First-principles data

mBEEF gives antiperovskite Sc3InN (space group Pm-3m) (uniaxially strained by +0.5% along [001]) a density of states within about 0.2 eV of the Fermi level of 0.498 states/eV per atom, an energy relative to the unstrained cell of 0.196 meV/atom and a uniaxial stress, positive in tension of 0.979 GPa. rev-vdW-DF2 predicts that Nb3S2Te4 (space group P3m1) (pressurized to 4.5 GPa) has a density of states within about 0.2 eV of the Fermi level of 1.052 states/eV per atom. DFT-r2SCAN predicts that In4C3 (space group R-3m) (+4.5% uniaxial strain along [11-20]) has a density of states within about 0.2 eV of the Fermi level of 0.036 states/eV per atom, an energy relative to the unstrained cell of 15.67 meV/atom and a uniaxial stress, positive in tension of 6.466 GPa. DFT-HSE06 predicts that SrMg2La (space group Fm-3m) has a density of states within about 0.2 eV of the Fermi level of 0.746 states/eV per atom and a mean Fermi velocity of 4.543 10⁵ m/s. DFT-r2SCAN predicts that IrCo2PtSi4 (space group Pmmm) has a density of states within about 0.2 eV of the Fermi level of 0.362 states/eV per atom, a spin polarisation near the Fermi level of 7.04 % and a largest spin moment on one atom of 0.832 μB. r2SCAN+D3(BJ) gives Nb2CSe2 (space group R-3m) (initialized in the C2/m phase) a density of states within about 0.2 eV of the Fermi level of 0.215 states/eV per atom and an energy relative to the P-3m1 structure of 2.78 meV/atom. r2SCAN+rVV10 predicts that Cu4InSn2Sb (space group I4/mmm) has a density of states within about 0.2 eV of the Fermi level of 0.428 states/eV per atom. rev-vdW-DF2 gives Hf2VSe6 (space group C2/m) a density of states within about 0.2 eV of the Fermi level of 0.524 states/eV per atom, a spin polarisation near the Fermi level of 78.77 % and a largest spin moment on one atom of 1.178 μB. DFT-r2SCAN predicts that BAl3AsSb3 (space group P3m1) has a density of states within about 0.2 eV of the Fermi level of 0.078 states/eV per atom. rVV10 predicts that gray As (space group R-3m) (+1.5% uniaxial strain along [11-20]) has a density of states within about 0.2 eV of the Fermi level of 0.111 states/eV per atom, an energy relative to the unstrained cell of 1.195 meV/atom and a uniaxial stress, positive in tension of 1.097 GPa. DFT (LDA) gives rock-salt InSb (space group Fm-3m) (pressurized to 1 GPa) a density of states within about 0.2 eV of the Fermi level of 0.580 states/eV per atom and a mean Fermi velocity of 10.56 10⁵ m/s. rSCAN predicts that CrB-type NbB ((001)-plane biaxial strain: +2.25%) has a density of states within about 0.2 eV of the Fermi level of 0.253 states/eV per atom, a mean Fermi velocity of 5.788 10⁵ m/s, an energy relative to the unstrained cell of 19.34 meV/atom and a mean in-plane stress, positive in tension of 11.72 GPa.